Calculated properties

r²SCAN run on Sc2PdIn(110) surface (No. 123) finished: surface energy = 1.19 J m⁻²
r²SCAN run on ErZnAsSe (No. 129) finished: ρ_calc = 6.74 g/cm3, decomposition energy (negative if stable) = 144 meV per atom, N(E_F) = 0.25 per eV per atom
r²SCAN run on HfZr2N2 (No. 164) finished: B_0 = 197 GPa
r²SCAN run on Ag3AsSe4 (No. 215) finished: ρ_calc = 5.66 g/cm3, decomposition energy (negative if stable) = 70 meV per atom, cohesive energy E_c = 2.77 eV per atom, N(E_F) = 0.29 per eV per atom
r²SCAN run on HoFe4Al8 (No. 139) finished: V/N = 14.5 Å³ per atom
GGA-PBEsol run on CaB2O4 (No. 60), compare: structure finished: PBEsol band gap = 5.24 eV
r²SCAN run on Mn2FeAl3 (No. 123) finished: G-modulus = 80 GPa, E = 196 GPa
r²SCAN run on Hf3BN2 (No. 71) finished: equilibrium crystal shape (ECS) elongation = 1.01, ECS flatness = 1.006, Wulff-shape surface energy Σγ_hkl A_hkl/ΣA_hkl = 1.67 J m⁻², 5 nm particle formation energy = -1.379 eV per atom, equilibrium crystal shape (ECS) sphericity Ψ = 0.81